Q: What does r2SCAN+rVV10 on rescaled rev-vdW-DF2 geometries give for subsurface interstitial F under the Sc-terminated ScSi(010) surface (axes c < a < b, the most weakly bound atom of an adsorbed layer of 10.3 F atoms/nm² (6 per cell), with the others left on the surface, most stable site 2.15 to 4.3 Å deep) (remark: the same calculation in rev-vdW-DF2 missed its lab check on pure metals)?
A: The energy relative to F on the surface is 1.07 eV.

Q: What does rev-vdW-DF2 give for B adatom on the Mo(110) surface with an initial B areal density of 24.0 nm⁻² (1.75 nm² surface supercell) (remark: the search may have missed a lower arrangement of the layer)?
A: The shortest bond from adsorbate B to surface B is 1.63 Å and the shortest bond from adsorbate B to surface Mo is 2.56 Å.

Task: estimate the rev-vdW-DF2 result for an ordered monolayer of the carboxylic acid C12H24O3 (R-COOH → RCOO* + H*, R = 11-hydroxyundecyl, H* on a surface anion) on unfunctionalized GaN(101̄0) (molecular coverage 4.06 nm⁻², 2 per periodic cell) (remark: this kind of calculation missed its lab check; such changes were mostly too negative).
Answer: change in work function on coating (the step in the vacuum level, with no band bending) -0.24 eV

Q: What does RPBE//rev-vdW-DF2 give for the reaction Ir(EtCp)(chd)* → Ir(cyclo[CH2CHCHCHCHCH])(EtCp)* + H* on Ir(111) precovered with 5.6 CO per nm² (1.61 nm² cell, chd: 1,3-cyclohexadiene)?
A: The energy of the transition state less that on the clean surface, both relative to the gas is 0.97 eV.

Task: estimate the DD-PBE0 on HSE06 geometries result for osmium on the gallium site (OsGa) in β-gallia (space group C2/m) (charge +1, spin 1, on the Ga site with 6 O at a mean 2.00 Å, about Cs symmetry, nucleus: Os with 6 O at 1.96 to 2.06 Å, part of the defect and with the most spin) (remark: transition-metal guests' couplings missed their lab check; the orbital term is left out, and may be large; the isotropic part lacks core polarization).
Answer: axial ¹⁸⁹Os hyperfine coupling b (A∥ = a + 2b) 44.9 MHz

Q: What does rev-vdW-DF2 give for the SiHCl₃* → SiCl₃* + H* step on Si-terminated t-MoSi₂(112) at a N(CH₃)₂ precoverage of 4.0 nm⁻² (1.24 nm² surface supercell) (remark: the barrier may be too low, as DFT didn't follow the whole path)?
A: The Si-H distance in the transition state (breaking bond) is 2.20 Å, the magnitude of the transition state's imaginary frequency (rigid slab) is 79 cm-1, the net Bader charge on the adsorbate in the transition state is -0.73 e and the zero-point correction to the forward barrier is -0.13 eV.

Task: estimate the r2SCAN+rVV10//rev-vdW-DF2 result for Pt(CH3)2(CO)2 adsorbed on Si-terminated PtSi(011) (axes b < a < c) precovered with 3.8 N(CH3)2 per nm² (1.58 nm² surface supercell) (remark: the same calculation in rev-vdW-DF2 missed its lab check on clean surfaces; it may split as it lands).
Answer: change in adsorption energy from the clean surface (positive if weaker) 0.44 eV

Q: What does r²SCAN give for vacancy-assisted magnesium migration in Ru₂Al₃ (space group I4/mmm) (replacing ruthenium, with a ruthenium-site vacancy as its partner) (remark: not checked against measurements)?
A: The solute-vacancy binding energy (positive if they attract) is 0.39 eV.

Task: estimate the rev-vdW-DF2 result for an ordered monolayer of the alcohol C12H26O (R-OH → RO* + ½ H2, R = dodecyl) on pristine Cu(100) (remark: not checked against measurements; a small difference, which magnifies errors).
Answer: reaction energy per added molecule (on going from 3.94 to 4.51 per nm², negative if favourable) -1.7 eV and reaction energy per added molecule (on going from 4.51 to 5.26 per nm², negative if favourable) -1.2 eV

Task: estimate the ωB97M-V//r2SCAN+rVV10 result for Ta(NMe2)5 adsorbed on bare monoclinic HfO2(001) (coverage 0.95 per nm², reacted: split into TaC8H24N4 (on Hf and O) and C2H6N (on Hf), 1 Ta-N bond opened) (remark: not checked against measurements; the clean slab may have lower forms; other products may be lower).
Answer: reactive adsorption energy from the gas (negative if exothermic) -3.41 eV

Q: What does harmonic transition-state theory on RPBE//rev-vdW-DF2 give for CuI* decomposition into Cu* + I* on aluminum-terminated θ-CuAl₂(001) with 6.8 CH₃ per nm² already adsorbed (1.46 nm² surface supercell) (remark: the surface itself rearranges; the layer rearranges into a higher form than its reference, and a lower one may exist; an adsorbed atom has sunk below the surface; no saddle, as the path falls straight to the products)?
A: The log10 of the backward rate constant in s⁻¹ (300 °C, per site at unit coverages) is 10.3.

Task: estimate the rev-vdW-DF2 result for the reaction Ni(CH2CHCH2)(Cp)* → Ni(CH2CCH2)(Cp)* + H* on Ni-terminated δ-Ni2Si(100) (axes b < a < c) precovered with 5.7 CH3 per nm² (1.05 nm² surface supercell) (remark: this method missed its lab check on clean surfaces' barriers; the layer rearranges into a higher form than its reference, and a lower one may exist; any barrier to entering the layer is left out).
Answer: energy of the transition state relative to the gas-phase reactant 0.18 eV

Q: What does HSE give for hafnium on the aluminum site paired with a nitrogen vacancy defect (HfAl–VN) in AlN (aluminum nitride) (charge -1, spin 1/2, about C1 symmetry, nucleus: Hf with 4 N at 2.09 to 2.93 Å, part of the defect and with the most spin) (remark: hardly checked against measurements for such a metal; the orbital term is left out, and may be large; the isotropic part lacks core polarization)?
A: The isotropic ¹⁷⁷Hf hyperfine coupling a is 43.8 MHz and the axial ¹⁷⁷Hf hyperfine coupling b (A∥ = a + 2b) is 28.6 MHz.

Task: estimate the r²SCAN result for the 11 O atoms (those within 4 Å of the defect) at an O vacancy (charge 0; the missing O was bonded to 1 In and 3 Zn; nearest metals In at 2.1 Å, Zn at 2.2 Å, Zn at 2.5 Å, Zn at 2.7 Å and Zn at 3.1 Å) in amorphous InZnO_x (In/Zn = 1/5) (remark: not checked against measurements; a learned potential made the glass; it may ionize in a larger cell).
Answer: mean initial-state O 1s binding-energy shift (relative to the same atoms without the defect) 0.16 eV

Q: What does r2SCAN-D4//ωB97X-D3(BJ) give for the gas-phase protonolysis SiI₂(CH₃)(N(CH₃)₂) + HI → SiI₃N(CH₃)₂ + CH₄?
A: The reaction enthalpy at 298 K is -63.6 kJ/mol.

Task: estimate the HSE result for an indium-vacancy complex (InGe–VGe) in Ge (germanium) (total magnetization (μB): 0 for q = -1, 1 for q = -2) (remark: it has rearranged away from the named sites; the spin is unsure; depends on the cell's size; such barriers missed their lab check, and real ones can be far lower).
Answer: classical capture barrier from the configuration-coordinate curves (electron capture at charge -1) 1.45 eV, Marcus capture barrier (electron capture at charge -1) 2.05 eV and Marcus capture barrier (hole capture at charge -2) 2.05 eV